DFT results

Calculations on PbSiN₂ (space group P3m1) with PBE+D3(BJ) (remark: doubtful) yield an average electron effective mass of 0.58 m_0.
Calculations on VTiCN (space group R3m) (-1.5% uniaxial strain along [0001]) with PET-OMAD-S (machine-learned potential) yield an atomic volume of 9 Å^3/atom.
Calculations on In2Ga3Al3N8 (space group Pm) (-2% biaxial strain in the (001) plane) with PET-OMat-S (machine-learned potential) yield an E_strain of 11.11 meV/atom and a mean in-plane stress (negative in compression) of -7.453 GPa.
Calculations on vacancy-ordered double perovskite Cs₂TeCl₆ (space group Fm3̄m) (+2% equibiaxial strain in (001)) with CHGNet 0.3.0 (machine-learned potential) yield an E_strain of 0.699 meV/atom and a mean in-plane stress (negative in compression) of 0.164 GPa.